Computed values

Au (Fm-3m), Ti migration by the vacancy mechanism, path: the lowest for long-range travel, on Au's site, paired with a vacancy of Au / DFT-r2SCAN (remark: the same calculation in PBEsol missed its lab check) / migration volume (positive if pressure raises the barrier): 4.0 Å³ / slope of the migration barrier with tensile biaxial strain in the (111) plane (minimum over orientations): -25 meV/% / slope of the migration barrier with tensile biaxial strain in the (111) plane (maximum over orientations): -16 meV/% / slope of the migration barrier with tensile strain under uniaxial stress along [100] (minimum over orientations): -59 meV/% / slope of the migration barrier with tensile strain under uniaxial stress along [100] (maximum over orientations): 26 meV/%
the reaction Ru(acac)3* → Ru(acac)2* + acac* on Ru(0001) precovered with 1.3 acac per nm², 1.59 nm² cell, acac: acetylacetonate / RPBE//rev-vdW-DF2 (remark: the barrier may be too high, as the path starts above the reactants' lowest state; DFT didn't follow the whole path; the clean surface's value is doubtful) / energy of the transition state less that on the clean surface, both relative to the gas: 1.67 eV
diffusion of the interstitial C along the Σ5 (210)[001] symmetric tilt grain boundary in L12 Al3Sc / DFT-PBEsol (remark: not checked against measurements) / migration barrier (along [001]): 1.19 eV / migration barrier (along [1-20]): 1.16 eV / migration barrier in the easiest direction minus the bulk's: -0.75 eV / migration barrier in the easiest direction minus the bulk's, plus the segregation energy: -1.09 eV
bare Cu(111) versus dried amorphous SiO2, with strained, exposed Si and 1.4 free OH per nm², initial uptake of (cyclopentadienyl)tris(dimethylamido)hafnium with no inhibitor, 10 Pa precursor partial pressure / transition-state theory on rev-vdW-DF2//r2SCAN+rVV10 (no better than guessing on published processes) (remark: this method missed its lab check on sticking probabilities; first steps on ideal surfaces, not a film's selectivity; one patch of a glass that a learned potential made; the slab has a lower form; this approach missed its lab check on selectivity; uptake on Cu(111) may be too high; uptake on dried SiO2 may be too high) / log10 of the uptake rate on Cu(111) over that on dried SiO2 (150 °C): -1.6 / log10 of the uptake rate on Cu(111) over that on dried SiO2 (250 °C): -2.5 / log10 of the uptake rate on Cu(111) over that on dried SiO2 (350 °C): -3.1
In-Ga-Zn oxide (amorphous, 1:1:4 metal atomic ratio), O atom (bonded to 1 In and 3 Zn; 2.54 Å from the defect) at an O vacancy (charge +2; the missing O was bonded to 1 In and 3 Zn; nearest metals Zn at 2.0 Å, Zn at 2.3 Å, In at 2.4 Å, Zn at 2.6 Å and Zn at 3.3 Å) / HSE06 on r2SCAN geometries (remark: such values missed their lab check; a learned potential made the glass) / quadrupole coupling C_Q of ¹⁷O: 2.51 MHz
cleavage of adsorbed SiIN(C(CH$_3$)(NCH$_3$))(CH$_3$) into surface-bound N,N'-dimethylacetamidinate and SiI on the silicon-terminated (011) face of MnP-type RhSi (axes chosen so that b < a < c), Me-amd: N,N'-dimethylacetamidinate / harmonic transition-state theory on rev-vdW-DF2 (remark: this method missed its lab check on barriers; a lower minimum than the products' lies just after the saddle) / log10 of the backward rate constant in s⁻¹ (300 °C, per site at unit coverages): 10.8
Al3 Ni1 (No. 62), random substitution of aluminum by nickel, concentration 8% on the aluminum sublattice, 6.2 per 100 sites overall / r2SCAN on PBEsol geometries (remark: the lattice partly rebuilt itself on relaxing; a cell changed shape, which a film might not allow) / rough share of the projected density of states at the Fermi level (on Al): 25 % / rough share of the projected density of states at the Fermi level (on Ni): 75 %
the gas-phase reaction [In(NH2)]2 → 2 In(NH2) / r2SCAN-D4//PBE0-D3(BJ) (remark: not checked against measurements) / dissociation enthalpy at 298 K: 125.9 kJ/mol